We ran r2SCAN ΔSCF on r2SCAN+rVV10 geometries on an F atom (bonded to C, and to Ru of the surface) of intact adsorbed CH3F on clean Ru(0001) (coverage 0.99 per nm²) (remark: not checked against measurements) and found that its F 1s XPS chemical shift referenced to F bonded to C in the free CH₃F molecule after addition of the adsorbate-free surface's work function is -1.41 eV, its ΔBE_initial(F 1s) vs. F bonded to C in CH₃F(g), with Φ of the adsorbate-free surface added is 1.81 eV and its F 1s final-state shift (screening part only) vs. C-bonded F in CH₃F(g), after adding the adsorbate-free surface work function is -3.22 eV.
We ran HSE06-D3(BJ)//r2SCAN+rVV10 on the etch step *GaBr2 + HBr(g) → *GaBr2-Br + H (on 1 Br) (HBr splitting its H-Br bond; once the site has reacted with 2 HBr) on pristine amorphous InGaZnO₄ (at a site with one Ga that starts bonded to O at 1.86, O at 1.96, O at 2.01, O at 2.03 and Br at 2.36 Å, 1.16 nm² cell) (remark: one patch of a glass that a learned potential made; the path only exchanges a proton, and ends with the molecule whole; the reference surface relaxed to a lower form; the site starts with other ligands than the equation's) and found that its computed band gap of the thin slab at the transition state, including surface states is 2.83 eV.
When an O atom (bonded to 2 Ga and 1 Zn; 1.90 Å from the defect) at interstitial H (charge +1; as a hydroxyl; nearest metals Ga at 2.3 Å, Ga at 2.4 Å, Ga at 2.5 Å, Ga at 2.5 Å and Ga at 3.1 Å) in amorphous gallium-zinc oxide (5:1 Ga:Zn) is calculated with r²SCAN (remark: not checked against measurements; a learned potential made the glass; without the cell's charged background, about 0.2 eV higher per unit of positive charge; with the core hole its sign may differ), the O 1s BE shift (initial state only) vs. mean O BE of the defect-free film is -0.07 eV and the initial-state O 1s core-level binding energy shift relative to the same atom in the defect-free structure is 0.04 eV.
When the reaction O-[C2H6ClSi]* + MoO2Cl2 → O-MoOCl2(O[C2H6ClSi])* at a full inhibitor layer of dichlorodimethylsilane (bound by SiMe2Cl2 + H* → SiC2H6Cl* + HCl; 2.8 per nm²), less one molecule per cell, on amorphous SiO2 with 4.1 OH per nm² (1.45 nm² cell, gas at 10 Pa) is calculated with transition-state theory on ωB97M-V//r2SCAN+rVV10 (remark: not checked against measurements; an unconfirmed saddle; one patch of a glass that a learned potential made; the slab has a lower form; with estimated vibrations), the base-10 logarithm of the unimolecular rate constant from the adsorbed state in s⁻¹ at 400 °C is -2.3.